{"compound": "F at the Σ5 (210)[001] symmetric tilt grain boundary in fcc Rh", "system": "interstitial, 3.1 solute atoms per nm²", "method": "r²SCAN", "remark": "the solute changed the boundary's structure", "minimum F-Rh distance [angstrom]": 2.18, "Bader charge on the fluorine solute [e]": -0.69, "grain boundary expansion relative to the clean boundary, measured along the boundary normal [angstrom]": 0.27}
{"compound": "cubic AlRh", "space_group": "Pm-3m", "system": "F at a vacancy trap on the Al sublattice, F adjacent to 8 Rh and 6 Al", "method": "r²SCAN", "minimum F-Rh distance [angstrom]": 2.64, "minimum F-Al distance [angstrom]": 2.93, "d(F–V_Al) with the vacancy at the nearest ideal Al site [angstrom]": 0.00}